First-principles data

DFT (r2SCAN) predicts that monoclinic La12Co5Au (space group #12) has a states at Fermi level with spin-orbit coupling of 0.67 per eV per atom. DFT (r2SCAN) predicts that orthorhombic Fr3KF4 (space group #65) has a r2SCAN gap without the coupling of 5.12 eV. DFT (r2SCAN) gives LiAgC2 (space group P-6m2) an energy of formation of 0.3 eV/atom. hybrid DFT (HSE06) gives triclinic C18H12CuKN2O2 (space group #2) a calculated least direct gap of 2.33 eV and a calculated band gap with spin-orbit coupling of 2.28 eV. DFT (r2SCAN) predicts that CaZnF4 (space group I41/a) has a bulk modulus of 78 GPa. r2SCAN+rVV10 shifted to the HSE06 gap predicts that tetragonal C9H20Br4ClN (space group #82) has an onset of direct absorption at 1 per μm of 4.37 eV, a calculated onset above band gap of 0.38 eV, an onset of direct absorption at 10 per μm of 4.39 eV, a direct absorption at 589 nm of 0.00 per μm and an efficiency of an ideal solar cell 0.5 μm thick by direct absorption of 0.0 %. DFT (r2SCAN) predicts that cubic Sr3Rh4Sn4 (space group #217) has a unscreened plasma energy of free electrons of 2.27 eV, a lowest plasmon of 12.07 eV, a sunlight absorbed by an opaque piece of 48 %, a daylight through a 10 nm film of 32 % and a mean interband ε2 from 800 to 2500 nm of 33. DFT (r2SCAN) gives orthorhombic ZrMoGa (space group #74) a quadrupole coupling size (Mo) of 1.92 MHz, a highest NQR line (Mo) of 0.572 MHz, a field gradient Vzz (Ga) of 11.1 ×10²¹ V/m², a field gradient's asymmetry (Ga) of 0.59, a quadrupole coupling size (Ga) of 45.9 MHz and a highest NQR line (Ga) of 24.2 MHz. r2SCAN+rVV10 predicts that rhombohedral Bi2MgS4 (space group #166) has a volume of 24 Å³/atom. DFT (r2SCAN) gives orthorhombic Li4PbO4 (space group #63) an electron mass (along a) of 0.50 m_e, an electron mass (along c) of 0.50 m_e and an electron mass (along b) of 0.63 m_e. r2SCAN+rVV10 predicts that BiMo2O7(O3) (space group P21/m) has an other spins edge below the valence band top of 0.80 eV and an other spins edge above the conduction band bottom of 0.43 eV. DFT (r2SCAN) predicts that orthorhombic Ca3In2Sn3 (space group #63) has an electrons per atom (filled shells, In 5s) of 1.3, a band centre from the Fermi level (filled shells, In 5s) of -6.00 eV, an electrons per atom (filled shells, In 5p) of 2.3, a band centre from the Fermi level (filled shells, In 5p) of -3.27 eV, an electrons per atom (filled shells, Sn 5s) of 1.5 and a band centre from the Fermi level (filled shells, Sn 5s) of -7.33 eV. DFT (r2SCAN) predicts that rhombohedral Ti13Rh8Al9 (space group #160) has a log moment slope with log volume of 1.33 and a hydrostatic bulk modulus of 159 GPa. r2SCAN+rVV10 gives rhombohedral NpIClF (space group #160) a mean Bader charge (Np) of 2.11 e, a mean Bader charge (I) of -0.59 e, a mean Bader charge (Cl) of -0.72 e and a mean Bader charge (F) of -0.81 e. DFT (r2SCAN) gives tetragonal Zr2NiRuBi2 (space group #122) a nearest neighbours (Ni–Bi) of 2.71 Å and a nearest neighbours (Zr–Ru) of 2.73 Å. r2SCAN+U shifted to the HSE06 gap predicts that monoclinic SrLaMnFeO6 (space group #8) has a refractive index at long wavelengths of 2.44, an electronic permittivity of 5.95, a refractive index at 589 nm of 2.64, a birefringence at long wavelengths of 0.023, a birefringence at 589 nm of 0.029 and an onset of direct absorption at 1 per μm of 3.19 eV.